PtAuIn$_{3}$ (P2/m, no. 10) was studied in N12 (remark: doubtful: it includes the strain energy of another functional's geometry), where its formation enthalpy equals -0.26 eV atom⁻¹.
CaRuCuSi$_{2}$ (C2, no. 5) was studied in AM05 (remark: doubtful: it includes the strain energy of another functional's geometry), where its formation enthalpy equals -0.56 eV atom⁻¹.
WSeS (tungsten sulfoselenide) (Imm2, no. 44) was studied in r2SCAN+D3(BJ), where its formation enthalpy equals -0.80 eV atom⁻¹.
ZrSe$_{2}$ (zirconium diselenide) (R-3m, no. 166) was studied in RPA@r2SCAN, where its formation enthalpy equals -1.49 eV atom⁻¹.
Within WC, Sr$_{5}$PbTe$_{6}$ (P-31m, no. 162) (remark: doubtful: it includes the strain energy of another functional's geometry) is found to have a formation enthalpy of -1.45 eV atom⁻¹.
RbNa$_{2}$Au$_{3}$BiAs (R3m, no. 160) was studied in LDA, where its formation enthalpy equals -0.33 eV atom⁻¹.
MgZn$_{7}$Te$_{8}$ (I-42m, no. 121) was studied in r²SCAN, where its formation enthalpy equals -0.62 eV atom⁻¹.
Within MACE-MPA-0 (machine-learned potential), Ba$_{3}$CdO$_{4}$ (Cmmm, no. 65) is found to have a formation enthalpy of -2.17 eV atom⁻¹.
Within BEEF-vdW, PtZrVTe$_{6}$ (Cm, no. 8) (remark: doubtful: it includes the strain energy of another functional's geometry) is found to have a formation enthalpy of -0.45 eV atom⁻¹.
Within HSE06, PbHg$_{2}$Zn$_{3}$Se$_{6}$ (Pmm2, no. 25) is found to have a formation enthalpy of -0.56 eV atom⁻¹.
Within PBEsol, K$_{3}$Ag$_{2}$AuAs$_{2}$ (P1, no. 1) is found to have a formation enthalpy of -0.38 eV atom⁻¹.
Within r²SCAN, TaV2Ni6Zn3 (Cmmm) is found to have a formation enthalpy of -0.23 eV atom⁻¹.
Within PBEsol, ScCoTiSi2 (C2/m) is found to have a formation enthalpy of -0.85 eV atom⁻¹.
InCuSb (F-43m, no. 216) was studied in r²SCAN, where its formation enthalpy equals 0.01 eV atom⁻¹.
Sn$_{5}$SSe$_{8}$Te (P3m1, no. 156) was studied in r2SCAN+D3(BJ), where its formation enthalpy equals -0.41 eV atom⁻¹.
Within MS-PBEl, AuLi$_{2}$ (I4$_{1}$/amd, no. 141) is found to have a formation enthalpy of -0.44 eV atom⁻¹.